Simulation summary

1. ZrMoSnS6 (P3m1, no. 156): r2SCAN+rVV10 D(E) averaged from about 0.2 eV below to about 0.2 eV above E_F 0.209 states/eV per atom
2. Ca4Ag3Ge (R-3m, no. 166): r²SCAN D(E) averaged from about 0.2 eV below to about 0.2 eV above E_F 0.417 states/eV per atom
3. PS2 (P-3m1, no. 164): HSE06+D3(BJ) D(E) averaged from about 0.2 eV below to about 0.2 eV above E_F 0.250 states/eV per atom, average Fermi velocity 8.389 10⁵ m/s
4. Au4Ag2Bi3 (C2/m, no. 12), using the Au4Ag2In3 cell parameters: PBEsol D(E) averaged from about 0.2 eV below to about 0.2 eV above E_F 0.360 states/eV per atom
5. VMoS2Se2 (R3m, no. 160), -0.8% (0001) biaxial strain: rev-vdW-DF2 D(E) averaged from about 0.2 eV below to about 0.2 eV above E_F 0.287 states/eV per atom, DOS spin polarization near E_F -35.28 %, maximum atom-resolved spin moment 0.719 μB, strain energy 1.659 meV/atom, average in-plane stress (σ_xx + σ_yy)/2 (tensile > 0) -1.740 GPa
6. Pd8SeS (P-4, no. 81), [100] axis strained uniaxially by +1.6%: WC D(E) averaged from about 0.2 eV below to about 0.2 eV above E_F 0.519 states/eV per atom
7. LaAlO (P4/nmm), +2% biaxial strain in the (001) plane, other dimensions held: LDA D(E) averaged from about 0.2 eV below to about 0.2 eV above E_F 0.562 states/eV per atom
8. Lu2ZnNi2 (Immm, no. 71), [100] axis strained by -4.5%, remaining dimensions unchanged: PBEsol D(E) averaged from about 0.2 eV below to about 0.2 eV above E_F 0.662 states/eV per atom, strain energy 20.39 meV/atom, σ (uniaxial, tension positive) -8.813 GPa